With BEEF-vdW against the same mixture relaxed again, we obtain for cubic MoZn7 (space group Fm-3m, No. 225) (compare: mixture) an energy in BEEF-vdW above the mixture of its competing phases of 7 meV per atom. Calculations on hexagonal Re2N (space group P6_3/mmc, No. 194) (compare: mixture) with BEEF-vdW against the same mixture relaxed again yield an energy in BEEF-vdW above the mixture of its competing phases of 91 meV per atom. With BEEF-vdW against the same mixture relaxed again, we obtain for tetragonal BiSc2O2 (space group I4/mmm, No. 139) (compare: mixture) an energy in BEEF-vdW above the mixture of its competing phases of 26 meV per atom. With BEEF-vdW against the same mixture relaxed again, we obtain for orthorhombic FeCoSi (space group Pnma, No. 62) (compare: mixture) an energy in BEEF-vdW above the mixture of its competing phases of 73 meV per atom. With BEEF-vdW against the same mixture relaxed again, we obtain for LiCaPd (space group Pnma) (compare: mixture) an energy in BEEF-vdW above the mixture of its competing phases of -6 meV per atom. With BEEF-vdW against the same mixture relaxed again, we obtain for Zr2AlC MAX phase (space group P63/mmc) (compare: mixture) an energy in BEEF-vdW above the mixture of its competing phases of 33 meV per atom.